Simulation summary

| Compound | Case | Method | Nuclear quadrupole coupling constant of ¹¹B [MHz] | Voronoi atomic spin population ρ [electrons] |
|---|---|---|---|---|
| c-BN | zinc substituting for boron, charge 0, spin 1/2, about C3v symmetry, nucleus: B with 4 N at 1.56 to 1.57 Å, 2.78 Å from the atom with the most spin, mean of 3 alike | r2SCAN on HSE06 geometries | -0.10 | -0.003 |